{"compound": "PbSnS3", "space_group": "Cmcm", "method": "HSE12+SOC", "effective mass of electrons [m0]": 0.47}
{"compound": "thoreaulite (Ta2SnO6)", "system": "at 5 gigapascals", "method": "RS-DDH", "calculated smallest valence-to-conduction band gap at the same k-point [eV]": 3.297}
{"compound": "trigonal CuAuNiSn2 intermetallic", "space_group": "P3m1", "system": "with the lattice vectors of CuAuAgSn2", "method": "hybrid DFT (HSE06)", "calculated band gap [eV]": 0.00}
{"compound": "rhombohedral Li3NbS3Se", "space_group": "R3m", "method": "hybrid DFT (HSE06)", "effective mass of electrons [m0]": 1.72}
{"compound": "tetragonal copper cadmium sulfide (Cu2CdS4)", "space_group": "I41/a", "method": "SevenNet-l3i5 (machine-learned potential)", "remark": "doubtful: it relaxed to a cell whose proportions differ from the given one's by over 8%; without LO-TO splitting", "highest optical phonon frequency at Γ [cm-1]": 350}
{"compound": "rhombohedral LaCsSeTe", "space_group": "R3m", "method": "PET-OMat-S (machine-learned potential)", "minimum optical phonon frequency ω_min at the Γ point (imaginary modes negative) [cm-1]": 47.10}
{"compound": "rhombohedral manganese niobium oxide (MnNbO3)", "space_group": "R-3c", "method": "DFT (r2SCAN)", "N(E) within ~0.2 eV of EF [states/eV per atom]": 0.252, "spin polarization near the Fermi level [%]": -98.86, "largest local magnetic moment (spin contribution) [μB]": 4.425}
{"compound": "trigonal RuCo6Ag3 intermetallic", "space_group": "P3m1", "method": "DFT (r2SCAN)", "magnetization M [μB per atom]": 1.11}
{"compound": "TiCu3Al", "space_group": "Cmcm", "method": "DFT (PBEsol)", "bulk modulus [GPa]": 152}
{"compound": "tetragonal Pb2Zn2SeTe3", "space_group": "P-4m2", "system": "at 6 gigapascals", "method": "MACE-MPA-0 (machine-learned potential)", "volume per atom [Å^3/atom]": 30.9}
{"compound": "orthorhombic radium strontium rhodium oxide (RaSr2RhO5)", "space_group": "Immm", "method": "hybrid DFT (HSE06)", "remark": "doubtful: it includes the strain energy of another functional's geometry", "ΔEf [eV atom⁻¹]": -2.16}
{"compound": "orthorhombic yttrium tantalum oxide (YTaO4)", "space_group": "Cmc21", "system": "-1.5% [001] uniaxial strain", "method": "DFT (PBEsol)", "directionally averaged hole effective mass (harmonic mean) [m0]": 2.009, "E_strained − E_unstrained [meV per atom]": 2.018, "uniaxial normal stress (compression negative) [GPa]": -3.075}